Simulation summary

Na3Nb3O6(BO3)2 (Cm) | r2SCAN meta-GGA | formation energy -2.69 eV per atom
Fe2SbO6 (C2) | r²SCAN+U | formation energy -1.46 eV per atom
Co2O3 (P-1) | r²SCAN+U | formation energy -1.08 eV per atom
CsOsTeO6 (P2/c) | r²SCAN+rVV10 | formation energy -1.40 eV per atom
Mn3Ni8Cu2Ga3 (P4/mmm) | r2SCAN meta-GGA | formation energy -0.28 eV per atom
Li3TcO4 (I-42m) | r2SCAN meta-GGA | formation energy -1.93 eV per atom
CoSCl (P63mc) | r²SCAN+rVV10 | formation energy -0.71 eV per atom
MoSeO5 (Cm) | r²SCAN+U | formation energy -1.38 eV per atom
Li2TiVO4 (I-4m2) | r2SCAN meta-GGA | formation energy -2.74 eV per atom
CsSnSbSe3 (R3m) | r²SCAN+rVV10 | formation energy -0.64 eV per atom
Na2Rh9Tl2Pb6 (P6/mmm), no spin | r2SCAN meta-GGA | formation energy -0.07 eV per atom
rock-salt BaO (Fm-3m) | HSE06 hybrid DFT | formation energy -2.56 eV per atom [experiment: formation enthalpy = -553.5 kJ/mol (NaCl type, 298 K)]
AlSnF6 (R-3) | r2SCAN meta-GGA | formation energy -3.08 eV per atom
Y4Co5 (Amm2) | DFT (PBE) | formation energy -0.18 eV per atom
SrFe2O4 (Cmmm) | r²SCAN+U | formation energy -2.04 eV per atom
MgB2O4 (C2) | r²SCAN0 | formation energy -2.78 eV per atom